DFT results

## AuPdZn (Cm)
PBEsol results
Debye temperature from elastic constants: 258.1 K

## AsB4NP2 (Pmm2)
PET-OMAD-S (machine-learned potential) results
Debye temperature from elastic constants: 842.6 K

## RbSe2Ta (P-6m2)
PBEsol results
Debye temperature from elastic constants: 261.2 K

## CuFrO2 (Cmcm)
PBEsol+U results
Debye temperature from elastic constants: 164.3 K

## Be2CdS2Se (Imm2)
PBEsol results
Debye temperature from elastic constants: 387.3 K

## GaIn3N5Sc (R3m)
PBEsol results
Debye temperature from elastic constants: 407.6 K

## Cd2F6Sr (P-31m)
PBEsol results
Debye temperature from elastic constants: 263.0 K

## Hf3TiCN3 (Pmmm)
PBEsol results
Debye temperature from elastic constants: 590.4 K

## Hf3Ir2Mo (Cmmm)
HSE06 results
Debye temperature from elastic constants: 320.5 K

## Al2CS (P-4m2)
r²SCAN results
Debye temperature from elastic constants: 706.0 K

## K2C4N4IBr (C2/m)
r²SCAN results
Debye temperature from elastic constants: 153.2 K

## LaAlOTe2 (Pca21)
MACE-MPA-0 (machine-learned potential) results
Debye temperature from elastic constants: 203.0 K

## Br3ClHgK2 (Cm)
PBEsol results
Debye temperature from elastic constants: 138.8 K

## CsGaSe2 (C2/c)
PBEsol results
Debye temperature from elastic constants: 127.5 K

## N4NbTiW2 (Pmm2)
PBEsol results
Debye temperature from elastic constants: 664.4 K

## Cs4SSe (R-3m)
PBEsol results
Debye temperature from elastic constants: 113.3 K